First-principles data

Compound; Space group; System; Theory; 50% thermal conductivity accumulation frequency at 100 nm grain size [cm⁻¹]; 90% thermal conductivity accumulation frequency at 100 nm grain size [cm⁻¹]
rhombohedral Cs₂Rb₂ZnBi₂; R3̄m; absolute temperature 300 K; r²SCAN+rVV10; 20; 42
monoclinic Ca₂Zn₂As₃; C2/m; absolute temperature 300 K; r2SCAN; 59; 142
KIO4; I41/a; at 300 K; r2SCAN; 45; 125
hexagonal WMo₃Te₄S₄; P6̄m2; absolute temperature 600 K; r²SCAN+rVV10; 90; 144
V2P4S13; P-1; at 300 K; r²SCAN+rVV10; 37; 163
orthorhombic Cs₂ZrO₃; Cmcm; absolute temperature 300 K; r2SCAN; 221; 448
Ni2MnPtO8; P2/m; at 300 K; r²SCAN+U; 115; 271
8H hexagonal perovskite Ba₂CrTaO₆; -; absolute temperature 300 K; r²SCAN+U; 75; 311
trigonal ScCrTeO₆; P3̄1c; absolute temperature 300 K; r²SCAN+U; 114; 281
ErBi2O4Br; P4/mmm; at 300 K; r2SCAN; 71; 324
orthorhombic Tl₂SrO₄; Pnma; absolute temperature 300 K; r2SCAN; 62; 164
rhombohedral Ni₂FeTaO₆; R3; absolute temperature 300 K; r²SCAN+U; 83; 211